First-principles data

h-BN in P63/mmc, Al on B's site next to B on N's site, at the measured lattice, charge +1, spin 1/2, about Cs symmetry, nucleus: N with 3 B at 1.45 to 1.47 Å, 2.41 Å from the atom with the most spin, mean of 2 alike
functional: hybrid DFT (HSE06)
principal component of A(¹⁴N) with the smallest absolute value: 0.18 MHz
¹⁴N principal hyperfine coupling constant (middle by magnitude): 0.34 MHz
¹⁴N hyperfine A-tensor eigenvalue with the largest absolute value: 5.61 MHz
core spin-polarisation contribution to the ¹⁴N Fermi contact term: -1.52 MHz

wurtzite aluminium nitride, C_N–Ga_Al center, charge +1, spin 1, about C1 symmetry, nucleus: N with 3 Al at 1.89 to 1.90 Å and 1 Ga at 1.94 Å, 3.11 Å from the atom with the most spin
functional: hybrid DFT (HSE06)
principal component of A(¹⁴N) with the smallest absolute value: -0.15 MHz
¹⁴N principal hyperfine coupling constant (middle by magnitude): -0.20 MHz
¹⁴N hyperfine A-tensor eigenvalue with the largest absolute value: 6.40 MHz
core spin-polarisation contribution to the ¹⁴N Fermi contact term: -2.10 MHz

wurtzite gallium(III) nitride in P63mc, #186, point defect Mo_Ga, charge +2, spin 1/2, about Cs symmetry, nucleus: N with 1 Mo at 1.91 Å and 3 Ga at 2.01 to 2.05 Å, 1.91 Å from the atom with the most spin, mean of 2 alike
functional: hybrid DFT (HSE06)
principal component of A(¹⁴N) with the smallest absolute value: 1.72 MHz
¹⁴N principal hyperfine coupling constant (middle by magnitude): -4.41 MHz
¹⁴N hyperfine A-tensor eigenvalue with the largest absolute value: -5.15 MHz
core spin-polarisation contribution to the ¹⁴N Fermi contact term: -0.53 MHz

β-Si3N4 in P63/m, Pd on Si's site, charge +1, spin 1/2, about Cs symmetry, nucleus: N with 3 Si at 1.73 to 1.74 Å, 4.51 Å from the atom with the most spin, mean of 2 alike
functional: hybrid DFT (HSE06)
principal component of A(¹⁴N) with the smallest absolute value: 1.91 MHz
¹⁴N principal hyperfine coupling constant (middle by magnitude): 1.98 MHz
¹⁴N hyperfine A-tensor eigenvalue with the largest absolute value: 7.98 MHz
core spin-polarisation contribution to the ¹⁴N Fermi contact term: -1.92 MHz